DFT results

| formula | symmetry | case | method | remark | result |
|---|---|---|---|---|---|
| Ga₄TeSe₂S | P3m1 | - | DFT-LDA | doubtful: the gap is so narrow that the bands may be inverted | harmonic mean of the directional hole effective masses 0.252 mₑ |
| Ga2AlN3 | P3m1 | +1% biaxial strain in the (0001) plane | GGA-PBE | - | harmonic mean of the directional hole effective masses 0.609 mₑ; E_strain 2.923 meV/atom; mean biaxial stress (tension positive) 4.087 GPa |